DFT results

methylated amorphous SiO2 (a model of SiOCH), with 2.8 Si-CH3 and 1.4 OH per nm², reaction O-H* + RuCpEt(CO)2 → O-Ru(C5H5)(CO)2* + C2H6 (RuCpEt(CO)2 = dicarbonyl(cyclopentadienyl)(ethyl)ruthenium) at a full inhibitor layer of (dimethylamino)trimethylsilane (bound by SiMe3(NMe2) + H* → SiC3H9* + C2H7N; 0.7 per nm²), 1.45 nm² cell; r2SCAN+rVV10 (remark: an unconfirmed saddle; one patch of a glass that a learned potential made; the slab may have a lower form); TS bond length of the reacting H–C pair: 1.25 angstrom; TS bond length of the reacting Ru–O pair: 3.66 angstrom; TS bond length of the reacting O–H pair: 1.61 angstrom; TS bond length of the reacting Ru–C pair: 2.39 angstrom